Computed values

compound; space group; case; theory; result
Li₄CaN₂; I4₁/amd; (001) plane strained biaxially by +1.2%; PBEsol; strain normal to the (001) plane -0.564 %
Ga₂Al₂SbAs₃; R3m; -; GFN1-xTB (tight binding); bulk modulus 60 GPa